Relaxed structures from a DFT study of these cases:
- Pt on Si's site with added H near the interface of SiO2 on Si(001) (model 3)
- Pt on Si's site near the interface of SiO2 on Si(001) (model 3)

They can include metastable forms and reference structures, such as a clean host or a free molecule. Learned potentials proposed many of the starting structures, and made any amorphous part.

A periodic cell (H7O69PtSi132, charge -1), relaxed in HSE06:
209
Lattice="10.8886 0 0 0 10.8886 0 0.5359 0.1607 30.0152" pbc="T T T"
O 2.855 8.18 0.163
O 8.353 2.704 0.257
Si 4.437 4.112 0.643
Si 1.7 7.093 0.621
Si 1.327 1.265 0.723
Si 3.966 9.303 0.652
Si 7.286 1.56 0.78
Si 9.467 3.769 0.846
Si 7.5 7.374 0.791
Si 9.186 9.097 0.762
Si 2.866 5.413 1.861
Si 2.863 0.017 1.986
Si 8.366 5.513 1.982
Si 0.136 8.202 1.977
Si 5.621 8.202 1.954
Si 5.714 2.765 2.054
Si 8.342 10.844 2.1
Si 0.089 2.611 2.171
Si 4.273 1.375 3.323
Si 1.535 4.08 3.317
Si 4.27 6.756 3.273
Si 7.026 4.153 3.398
Si 9.764 6.782 3.376
Si 1.498 9.555 3.361
Si 6.888 9.561 3.408
Si 9.679 1.262 3.519
Si 2.902 8.145 4.64
Si 2.909 2.734 4.675
Si 0.214 5.428 4.73
Si 5.607 5.454 4.72
Si 8.33 8.162 4.678
Si 5.58 0.037 4.758
Si 8.343 2.737 4.753
Si 0.195 10.847 4.818
Si 1.569 1.38 6.074
Si 6.963 1.392 6.093
Si 4.254 4.081 6.067
Si 9.738 4.072 6.09
Si 1.569 6.805 6.061
Si 6.989 6.807 6.06
Si 4.232 9.509 6.055
Si 9.678 9.489 6.097
Si 0.218 2.726 7.445
Si 5.609 2.737 7.441
Si 2.91 5.446 7.433
Si 8.357 5.44 7.415
Si 0.178 8.14 7.421
Si 5.621 8.162 7.406
Si 2.901 10.888 7.421
Si 8.338 10.901 7.422
Si 4.262 1.354 8.783
Si 9.73 1.361 8.772
Si 1.567 4.088 8.816
Si 6.991 4.091 8.777
Si 4.276 6.801 8.79
Si 9.724 6.783 8.786
Si 1.527 9.531 8.761
Si 6.974 9.527 8.756
Si 8.369 2.728 10.108
Si 5.644 5.445 10.149
Si 2.899 8.187 10.111
Si 8.345 8.166 10.095
Si 0.182 10.876 10.136
Si 5.616 10.869 10.113
Si 2.945 2.728 10.164
Si 0.196 5.444 10.164
Si 7.018 1.318 11.415
Si 1.556 1.35 11.48
Si 4.371 4.034 11.541
Si 9.663 4.126 11.497
Si 1.581 6.829 11.498
Si 7.004 6.832 11.479
Si 4.24 9.54 11.493
Si 9.711 9.487 11.472
Si 11.038 2.711 12.767
Si 2.992 5.47 12.82
Si 5.611 8.172 12.823
Si 8.323 10.828 12.794
Si 5.844 2.683 12.866
Si 8.271 5.456 12.884
Si 11.053 8.15 12.859
Si 2.896 10.891 12.882
Si 1.52 4.116 14.04
Si 4.393 1.325 14.13
Si 9.635 1.365 14.094
Si 9.652 6.814 14.218
Si 1.502 9.512 14.201
Si 6.932 9.523 14.209
Pt 6.888 4.242 14.311
Si 4.363 6.801 14.271
H 4.342 4.164 14.591
Si 3.36 3.161 15.113
Si 8.245 2.708 15.444
Si 11.053 5.393 15.46
Si 2.863 8.12 15.548
Si 11.04 10.957 15.52
Si 8.326 8.235 15.592
Si 5.609 10.886 15.622
Si 6.119 5.84 15.701
O 1.172 1.141 16.286
Si 9.989 3.721 16.685
Si 1.707 6.497 16.83
Si 7.259 1.17 16.884
Si 4.025 9.646 16.863
Si 9.445 9.835 16.891
Si 3.284 3.846 17.316
Si 6.942 7.309 17.326
Si 0.757 2.233 17.429
O 2.807 5.407 17.377
O 8.325 10.918 17.428
H 3.088 10.603 17.516
O 2.122 2.925 18.027
H 9.534 4.239 17.99
O 4.731 3.824 18.058
O 0.987 7.16 18.139
O 6.687 2.027 18.166
O 9.958 8.99 18.207
Si 5.378 8.64 18.428
O 10.934 1.349 18.596
Si 6.115 3.4 18.792
O 7.269 4.553 18.827
Si 10.554 7.652 18.908
O 9.491 6.421 18.962
Si 7.893 6.052 19.11
O 5.947 9.895 19.34
O 4.769 7.573 19.543
Si 10.758 1.263 20.184
O 5.693 3.124 20.323
O 10.997 8.11 20.401
O 9.185 1.179 20.595
O 7.691 6.288 20.724
O 0.568 10.775 20.698
O 4.577 0.785 20.843
O 0.533 2.583 20.806
Si 5.574 10.412 20.823
O 3.149 2.935 21.082
Si 4.536 7.665 21.143
Si 4.63 2.349 21.245
Si 10.849 9.416 21.335
O 1.515 4.944 21.473
O 3.019 7.206 21.455
O 6.938 10.876 21.539
Si 1.683 3.323 21.644
O 4.832 9.195 21.601
O 9.265 9.656 21.61
Si 8.514 0.198 21.698
O 5.509 6.699 21.993
Si 6.997 6.105 22.17
Si 2.302 6.061 22.334
O 6.959 4.549 22.636
O 0.726 9.171 22.731
O 5.178 2.542 22.757
O 8.772 0.848 23.146
O 3.449 5.243 23.13
O 1.456 2.83 23.162
O 1.35 6.733 23.444
O 7.727 6.935 23.361
Si 6.186 3.489 23.589
H 1.937 3.251 23.879
Si 0.652 8.102 23.93
O 10.019 7.766 24.274
O 7.2 2.54 24.411
Si 8.076 1.189 24.548
O 5.324 4.336 24.668
Si 3.912 5.104 24.657
Si 8.587 7.215 24.699
O 7.147 10.813 24.989
O 1.362 8.703 25.232
O 2.739 4.199 25.328
O 4.054 6.553 25.337
O 8.76 5.824 25.526
O 9.286 1.455 25.584
O 7.935 8.357 25.656
O 5.424 8.815 25.762
H 2.878 10.611 25.89
Si 6.869 9.539 25.955
O 0.764 2.678 26.202
Si 4.524 7.639 26.438
Si 2.149 9.456 26.422
Si 2.046 3.558 26.637
Si 10.156 2.241 26.683
O 9.374 3.629 27.013
Si 8.995 5.208 27.004
O 3.212 8.373 27.038
O 3.15 2.62 27.345
O 5.34 4.13 27.43
O 1.094 9.977 27.534
O 6.933 10.146 27.461
O 1.647 4.777 27.604
O 5.372 6.811 27.551
O 10.211 6.036 27.711
O 5.393 1.431 27.763
O 7.618 5.399 27.819
O 10.355 1.191 27.905
Si 4.599 2.811 28.028
Si 6.038 5.439 28.108
Si 6.173 0.218 28.519
Si 0.602 5.527 28.576
Si 11.041 10.766 28.584
O 9.952 9.731 29.195
O 1.412 6.712 29.31
O 5.119 10.192 29.333
H 7.756 7.294 29.373
O 7.243 0.921 29.492
O 4.436 3.121 29.606
O 10.93 4.447 29.623
H 2.413 2.351 29.748
O 5.801 5.346 29.711
O 0.994 0.331 29.879

A periodic cell (H7O69PtSi132, charge -2, net moment 1 μB), relaxed in HSE06:
209
Lattice="10.8886 0 0 0 10.8886 0 0.5359 0.1607 30.0152" pbc="T T T"
O 2.829 8.169 0.17
O 8.326 2.69 0.269
Si 1.675 7.081 0.634
Si 1.3 1.261 0.738
Si 4.409 4.11 0.651
Si 3.945 9.292 0.652
Si 7.254 1.55 0.794
Si 7.472 7.363 0.8
Si 9.157 9.091 0.764
Si 9.441 3.756 0.859
Si 2.835 5.399 1.877
Si 8.334 5.498 1.996
Si 0.101 8.186 1.985
Si 5.59 8.188 1.966
Si 2.832 10.89 1.993
Si 5.675 2.752 2.064
Si 8.304 10.827 2.112
Si 0.056 2.595 2.191
Si 4.233 1.361 3.342
Si 1.502 4.062 3.339
Si 4.237 6.742 3.288
Si 6.987 4.136 3.411
Si 9.729 6.768 3.395
Si 1.463 9.537 3.369
Si 6.853 9.544 3.428
Si 9.64 1.243 3.533
Si 2.866 2.71 4.708
Si 5.566 5.434 4.737
Si 2.86 8.125 4.655
Si 8.289 8.14 4.705
Si 8.296 2.711 4.767
Si 0.175 5.407 4.752
Si 0.15 10.819 4.83
Si 5.539 10.906 4.778
Si 1.511 1.345 6.101
Si 6.923 1.367 6.121
Si 9.687 4.046 6.104
Si 4.217 4.064 6.094
Si 1.532 6.785 6.084
Si 6.943 6.782 6.087
Si 4.184 9.488 6.074
Si 9.638 9.467 6.125
Si 8.31 5.407 7.44
Si 0.137 8.113 7.449
Si 5.564 8.134 7.43
Si 2.846 10.853 7.448
Si 0.141 2.684 7.465
Si 5.573 2.719 7.469
Si 2.865 5.422 7.465
Si 8.288 10.867 7.46
Si 4.207 1.339 8.788
Si 9.655 1.333 8.832
Si 1.498 4.046 8.812
Si 6.954 4.064 8.826
Si 9.68 6.747 8.807
Si 4.231 6.779 8.835
Si 1.48 9.493 8.808
Si 6.915 9.489 8.789
Si 8.284 8.107 10.118
Si 5.548 10.856 10.122
Si 2.88 2.706 10.162
Si 8.3 2.697 10.203
Si 5.606 5.423 10.193
Si 11.022 5.378 10.177
Si 2.843 8.144 10.18
Si 11.019 10.848 10.176
Si 1.523 1.329 11.504
Si 6.871 1.313 11.487
Si 4.287 4.015 11.542
Si 1.522 6.72 11.529
Si 9.637 9.444 11.479
Si 4.187 9.549 11.524
Si 9.637 4.092 11.582
Si 6.993 6.761 11.556
Si 11.065 2.696 12.836
Si 10.957 8.034 12.827
Si 5.585 8.181 12.805
Si 8.234 10.805 12.778
Si 5.638 2.681 12.933
Si 2.965 5.415 12.895
Si 2.834 10.888 12.942
Si 8.209 5.34 13.02
Si 9.598 1.305 14.039
Si 1.408 9.407 14.103
Si 1.574 4.046 14.209
Si 4.308 6.873 14.24
Si 6.882 9.513 14.231
Si 4.204 1.403 14.3
Si 9.617 6.742 14.281
Pt 6.755 4.112 14.418
Si 8.345 2.698 15.419
H 5.788 3.285 15.42
Si 10.865 10.739 15.361
Si 11.088 5.385 15.547
Si 2.807 8.168 15.502
Si 8.251 8.176 15.614
Si 5.586 10.929 15.624
Si 3.103 3.008 15.72
Si 5.8 5.819 15.745
O 1.051 0.834 16.108
Si 10.091 3.615 16.694
Si 4.011 9.65 16.842
Si 7.297 1.19 16.85
Si 4.198 4.711 16.893
Si 1.758 6.558 16.868
Si 9.361 9.762 16.864
Si 0.84 2.024 17.18
O 2.367 2.58 17.187
Si 6.891 7.227 17.293
O 8.315 10.905 17.421
O 2.922 5.59 17.484
H 3.102 10.587 17.559
O 6.754 2.047 18.149
H 9.689 4.012 18.062
O 4.95 4.031 18.19
O 1.029 7.246 18.159
O 9.944 9.014 18.215
Si 5.381 8.619 18.387
O 0.331 1.293 18.549
Si 6.29 3.429 18.833
O 7.518 4.498 18.905
Si 10.581 7.699 18.911
O 9.544 6.45 18.96
Si 7.957 6.061 19.106
O 5.932 9.911 19.272
O 4.774 7.598 19.554
Si 10.916 1.28 20.114
O 5.867 3.09 20.359
O 11.021 8.154 20.413
O 9.328 1.224 20.506
O 0.66 2.626 20.72
O 7.722 6.337 20.724
O 0.677 10.805 20.728
O 4.612 0.811 20.837
Si 5.628 10.45 20.755
O 3.262 3.019 21.006
Si 4.586 7.715 21.149
Si 4.717 2.378 21.215
Si 10.905 9.462 21.342
O 1.59 4.996 21.433
O 7.02 10.957 21.387
O 3.063 7.295 21.512
Si 8.586 0.287 21.604
Si 1.79 3.375 21.571
O 4.942 9.236 21.597
O 9.327 9.74 21.607
O 5.537 6.726 22.004
Si 7.03 6.139 22.162
Si 2.342 6.108 22.326
O 6.987 4.587 22.655
O 5.197 2.575 22.757
O 0.745 9.193 22.756
O 8.756 0.959 23.064
O 1.562 2.85 23.082
O 3.473 5.279 23.137
O 1.355 6.739 23.435
O 7.76 6.969 23.36
Si 6.201 3.523 23.59
H 2.02 3.275 23.81
Si 0.674 8.109 23.938
O 10.049 7.774 24.314
O 7.2 2.568 24.43
Si 8.087 1.217 24.494
O 5.337 4.364 24.677
Si 3.925 5.128 24.663
Si 8.603 7.233 24.707
O 7.182 10.817 24.938
O 1.402 8.694 25.241
O 2.748 4.223 25.329
O 4.055 6.574 25.353
O 9.307 1.455 25.53
O 8.747 5.837 25.536
O 7.951 8.377 25.663
O 5.44 8.829 25.75
Si 6.883 9.565 25.93
H 2.866 10.636 25.92
O 0.763 2.684 26.172
Si 4.543 7.66 26.444
Si 2.158 9.461 26.439
Si 10.156 2.236 26.648
Si 2.038 3.566 26.621
O 9.368 3.618 26.988
Si 8.981 5.197 27.003
O 3.241 8.401 27.059
O 3.13 2.622 27.336
O 5.314 4.137 27.434
O 6.924 10.185 27.432
O 1.083 9.956 27.544
O 1.622 4.767 27.603
O 5.391 6.822 27.553
O 10.191 6.023 27.722
O 5.364 1.433 27.774
O 7.606 5.368 27.825
O 10.347 1.178 27.867
Si 4.574 2.816 28.031
Si 6.027 5.437 28.114
Si 6.153 0.218 28.517
Si 0.581 5.509 28.586
Si 11.022 10.762 28.578
O 9.928 9.736 29.198
O 1.394 6.693 29.318
O 5.112 10.169 29.327
H 7.725 7.281 29.383
O 7.218 0.917 29.496
O 4.404 3.128 29.606
O 10.905 4.429 29.631
O 5.777 5.342 29.715
H 2.393 2.358 29.776
O 0.969 0.344 29.867

A periodic cell (H7O69PtSi132, charge -3), relaxed in HSE06:
209
Lattice="10.8886 0 0 0 10.8886 0 0.5359 0.1607 30.0152" pbc="T T T"
O 2.828 8.17 0.17
O 8.327 2.689 0.271
Si 4.413 4.11 0.674
Si 1.676 7.086 0.657
Si 3.941 9.29 0.674
Si 1.309 1.269 0.762
Si 7.258 1.553 0.818
Si 7.48 7.369 0.832
Si 9.157 9.089 0.787
Si 9.439 3.749 0.884
Si 2.835 5.398 1.885
Si 8.341 5.495 2.009
Si 0.096 8.191 1.997
Si 5.587 8.193 1.977
Si 2.834 10.886 2.006
Si 5.679 2.753 2.078
Si 8.306 10.822 2.124
Si 0.05 2.586 2.204
Si 4.233 1.362 3.35
Si 1.502 4.057 3.343
Si 4.233 6.745 3.294
Si 6.986 4.142 3.422
Si 9.729 6.771 3.406
Si 1.46 9.537 3.379
Si 6.848 9.547 3.438
Si 9.631 1.242 3.547
Si 2.861 8.127 4.648
Si 2.865 2.712 4.702
Si 0.177 5.403 4.743
Si 5.558 5.438 4.732
Si 8.288 8.143 4.69
Si 8.294 2.719 4.76
Si 0.144 10.816 4.828
Si 5.535 10.91 4.775
Si 1.511 1.344 6.092
Si 6.922 1.372 6.115
Si 9.694 4.042 6.093
Si 4.214 4.065 6.088
Si 1.536 6.78 6.074
Si 6.943 6.785 6.077
Si 4.181 9.49 6.066
Si 9.635 9.46 6.118
Si 8.311 5.405 7.423
Si 0.135 8.106 7.432
Si 5.561 8.135 7.417
Si 2.844 10.85 7.436
Si 8.285 10.865 7.444
Si 0.138 2.68 7.452
Si 5.569 2.72 7.457
Si 2.864 5.419 7.454
Si 4.204 1.34 8.778
Si 9.65 1.331 8.818
Si 1.488 4.048 8.801
Si 6.952 4.066 8.812
Si 9.677 6.747 8.792
Si 4.226 6.781 8.822
Si 1.474 9.491 8.794
Si 6.913 9.49 8.775
Si 2.879 2.712 10.149
Si 8.282 8.107 10.102
Si 5.548 10.859 10.11
Si 8.296 2.696 10.188
Si 5.605 5.426 10.178
Si 11.013 5.377 10.163
Si 2.838 8.145 10.166
Si 11.015 10.847 10.162
Si 1.522 1.331 11.489
Si 6.87 1.315 11.479
Si 4.291 4.014 11.528
Si 1.518 6.716 11.516
Si 6.991 6.76 11.545
Si 9.636 9.441 11.466
Si 4.184 9.551 11.509
Si 9.631 4.09 11.57
Si 11.062 2.695 12.823
Si 10.954 8.03 12.817
Si 5.58 8.181 12.792
Si 8.235 10.802 12.768
Si 5.643 2.691 12.926
Si 2.966 5.413 12.882
Si 2.833 10.891 12.928
Si 8.197 5.331 13.012
Si 9.601 1.302 14.03
Si 1.403 9.41 14.088
Si 1.576 4.043 14.197
Si 4.298 6.882 14.229
Si 6.88 9.509 14.22
Si 4.207 1.404 14.284
Si 9.611 6.735 14.269
Pt 6.767 4.102 14.424
Si 8.354 2.691 15.414
H 5.818 3.261 15.437
Si 10.861 10.735 15.352
Si 11.088 5.382 15.535
Si 2.799 8.175 15.493
Si 8.244 8.167 15.606
Si 5.588 10.931 15.613
Si 3.107 3.003 15.707
Si 5.792 5.82 15.718
O 1.044 0.816 16.123
Si 10.097 3.611 16.688
Si 7.302 1.187 16.842
Si 4.011 9.652 16.832
Si 4.199 4.71 16.872
Si 1.757 6.556 16.855
Si 9.354 9.755 16.852
Si 0.845 2.023 17.176
O 2.375 2.569 17.178
Si 6.879 7.218 17.283
O 8.312 10.895 17.422
O 2.923 5.587 17.471
H 3.11 10.588 17.56
O 6.757 2.042 18.145
H 9.697 4.006 18.058
O 4.954 4.036 18.176
O 1.029 7.233 18.156
O 9.948 9.01 18.204
Si 5.378 8.616 18.378
O 0.338 1.31 18.559
Si 6.29 3.428 18.82
O 7.52 4.494 18.908
Si 10.581 7.695 18.9
O 9.539 6.449 18.958
Si 7.951 6.061 19.099
O 5.93 9.906 19.27
O 4.767 7.601 19.554
Si 10.915 1.283 20.12
O 5.861 3.091 20.347
O 11.02 8.152 20.404
O 9.328 1.226 20.512
O 0.656 2.622 20.747
O 7.721 6.336 20.722
Si 5.626 10.449 20.75
O 0.673 10.803 20.726
O 4.611 0.81 20.833
O 3.26 3.017 21.011
Si 4.585 7.715 21.148
Si 4.718 2.378 21.209
Si 10.901 9.457 21.334
O 1.591 4.994 21.446
O 7.017 10.958 21.384
O 3.064 7.293 21.518
Si 8.583 0.284 21.605
Si 1.793 3.374 21.586
O 4.939 9.238 21.598
O 9.322 9.735 21.598
O 5.539 6.731 22.005
Si 7.032 6.141 22.163
Si 2.343 6.109 22.337
O 5.203 2.572 22.75
O 6.985 4.589 22.655
O 0.74 9.189 22.749
O 8.754 0.945 23.068
O 1.575 2.852 23.1
O 3.473 5.281 23.149
O 1.351 6.742 23.439
O 7.764 6.967 23.363
Si 6.202 3.521 23.59
H 2.021 3.285 23.831
Si 0.672 8.115 23.941
O 10.046 7.784 24.317
O 7.204 2.566 24.423
Si 8.091 1.215 24.502
O 5.335 4.354 24.677
Si 3.926 5.128 24.676
Si 8.603 7.236 24.715
O 7.185 10.82 24.953
O 1.407 8.707 25.233
O 2.746 4.231 25.344
O 4.07 6.576 25.356
O 9.317 1.464 25.524
O 8.755 5.842 25.542
O 7.947 8.38 25.667
O 5.44 8.833 25.768
H 2.874 10.634 25.933
Si 6.883 9.57 25.951
O 0.767 2.688 26.182
Si 2.155 9.463 26.448
Si 4.545 7.66 26.459
Si 2.04 3.571 26.641
Si 10.159 2.239 26.657
O 9.366 3.621 26.986
Si 8.986 5.202 27.014
O 3.233 8.393 27.058
O 3.139 2.625 27.342
O 5.319 4.138 27.44
O 6.927 10.19 27.448
O 1.072 9.958 27.538
O 1.621 4.768 27.622
O 5.39 6.82 27.564
O 10.2 6.022 27.726
O 5.366 1.432 27.783
O 7.607 5.375 27.824
O 10.343 1.176 27.866
Si 4.581 2.818 28.047
Si 6.03 5.436 28.133
Si 6.152 0.22 28.543
Si 0.581 5.511 28.613
Si 11.027 10.767 28.591
O 9.938 9.746 29.216
O 1.396 6.695 29.333
O 5.109 10.168 29.339
H 7.721 7.276 29.417
O 7.215 0.925 29.513
O 4.41 3.134 29.615
O 10.895 4.429 29.644
O 5.784 5.338 29.728
O 1.001 0.364 29.85
H 2.405 2.386 29.821
